Sc6RhTe2 in #189 by r2SCAN meta-GGA → transport spin polarisation Pt (negative for minority spin) 17 %, lowest intraband plasma frequency over all polarization directions 1.46 eV, ħω_p (largest principal component) 2.76 eV, resistivity × mean free path (ρλ) 26.6 10⁻¹⁶ Ω m², resistivity × electron MFP, best axis 14.5 10⁻¹⁶ Ω m², resistivity–mean free path product along the least favorable axis 45.9 10⁻¹⁶ Ω m²